Calculated properties

Si$_{2}$Cl$_{6}$ adspecies on the Si termination of Mo$_{5}$Si$_{3}$(110) / rev-vdW-DF2 (remark: this method missed its lab check) / adsorption energy (negative if bound) -0.52 eV / formation energy (against HCl(g), SiH4(g) and H2(g)) -5.27 eV
Os$_{4}$BaSb$_{12}$ skutterudite, r2SCAN structure / LAK / ballistic conductance per area (across the (001) plane) 0.217 ×10¹⁵ S/m² / ballistic conductance per area (across the (110) plane) 0.226 ×10¹⁵ S/m² / ballistic conductance per area (across the (111) plane) 0.230 ×10¹⁵ S/m²
wz-GaN:Zn,Ge with 4.17% Zn and 4.17% Ge as percentages of all cation sites, stress-free, one quasi-random Ga44Zn2Ge2N48 cell / HSE06 (remark: the same calculation in r2SCAN+rVV10 missed its lab check) / optical permittivity perpendicular to c 5.11 / optical permittivity along c 5.25
substrate-free ZrO$_{2}$ film 8 cation layers thick, cut parallel to the (201) plane of the antipolar Pbca crystal, indexed on a 10.1 × 5.3 × 5.1 Å cell, bare / r2SCAN+rVV10 (remark: not checked against measurements; the k-mesh can miss a band edge) / electron affinity (from the bulk band edge, mean of both faces) 2.06 eV
the reaction C2H5* → CH3CH* + H* on Al-terminated Al3Ta(110) / RPBE//rev-vdW-DF2 (remark: not checked against measurements) / reaction energy (each species adsorbed separately) 0.75 eV
gaseous AsH / PBE0-D3(BJ) / As-H distance (centre to ligand) 1.528 Å / intrinsic atomic orbital charge on the central As 0.01 e / Bader charge on the central As 0.28 e
tetragonal P42/nmc Hf$_{0.75}$Zr$_{0.25}$O$_{2}$ with Sr substituting 6.25% of the cation sites and charge-compensating vacancies on 3.12% of the O sites, stress-free, one quasi-random Hf23Zr7Sr2O62 cell / r²SCAN (remark: not checked against measurements; the tetragonal cell is distorted, and is tetragonal only on average) / mean optical permittivity 4.68
wz-AlN:Sr,Ti with 25% Sr and 25% Ti as percentages of all cation sites, stress-free, one quasi-random Al24Sr12Ti12N48 cell / HSE06 (remark: the same calculation in r2SCAN+rVV10 missed its lab check) / electromechanical coupling kt² 7.4 %
Cl at the coincidence interface of Mo(110) with TiN(001), one solute atom per 0.84 nm², matched at 12:10 surface cells, rotated by 26.2°, TiN strained by -1.9% and -4.1% / r²SCAN (remark: not checked against measurements; an idealized interface, with no sites tried inside the TiN; the fracture surfaces are metastable) / free-surface segregation energy from a substitutional site in bulk Mo (negative if bound) (solute on the Mo fracture surface) -6.70 eV
substrate-free film of 2 cation layers cut parallel to (110) from crystalline TiO$_{2}$ of the α-PbO$_{2}$ structure type (Pbcn), indexed on a 4.5 × 5.5 × 4.9 Å cell, bare / one-shot HSE06 on r2SCAN+rVV10 orbitals and geometries (remark: not checked against measurements) / surface energy (mean of both faces) 0.84 J/m2
pristine CoSi$_{2}$(111) terminated by a complete Si–Co–Si triple layer, F atom (bonded to Si of the surface; one of 3 alike) of reacted SF4 (split into FS (on Co and Si) and 3 × F (on Si)), coverage 0.91 per nm² / RPBE ΔSCF on r2SCAN+rVV10 geometries (remark: not checked against measurements; other products may be lower) / core-level F 1s binding-energy shift (relative to F bonded to S in gaseous SF4, the mean over its unlike such atoms, after adding the adsorbate-free surface's work function) -3.84 eV
the Σ5 (210)[001] symmetric tilt grain boundary in fcc Ir / PBEsol (remark: not checked against measurements) / work of separation 5.34 J/m²
MgO(100) (clean surface), N atom (bonded to 2 C and Zr) of intact adsorbed Zr(NEtMe)4, coverage 0.71 per nm² / HSE06 ΔSCF on r2SCAN+rVV10 geometries (remark: its lab check passed, but had no case like this) / core-level N 1s binding energy (from the vacuum level of the adsorbate-free surface, calibrated to one measured line) 401.74 eV
gas-phase dissociation SiMe3(OiPr) → SiMe3 + OiPr / B2GP-PLYP-D3(BJ)//ωB97X-D3(BJ) (remark: not checked against measurements) / bond dissociation energy at 0 K 5.12 eV
CH$_{2}$CHCHCHCCH* → CHCHCHCHCCH* + H* on the Al-terminated θ-CuAl$_{2}$(001) surface / harmonic transition-state theory on RPBE//rev-vdW-DF2 / log10 of the forward rate constant in s⁻¹ (200 °C) 0.2 / log10 of the forward rate constant in s⁻¹ (300 °C) 2.5 / log10 of the forward rate constant in s⁻¹ (400 °C) 4.1 / log10 of the backward rate constant in s⁻¹ (300 °C, per site at unit coverages) 1.1 / log10 of the reaction probability per collision from the gas (300 °C) -1.4
amorphous InGaZnO_x (In/Ga/Zn molar ratio 1/3/2), O atom (neighbours Ga at 1.86 Å (which has 4 O), Ga at 1.88 Å (4 O), Ga at 1.88 Å (4 O); 2.98 Å from the defect) at an O vacancy holding one H (charge +1; as H on metal; the missing O was bonded to 1 In, 1 Ga and 1 Zn; nearest metals Zn at 1.8 Å, In at 2.2 Å, Ga at 2.7 Å, Zn at 3.3 Å and Zn at 3.7 Å) / r²SCAN (remark: such values missed their lab check; a learned potential made the glass) / quadrupole coupling C_Q of ¹⁷O 5.58 MHz / field-gradient asymmetry η 0.23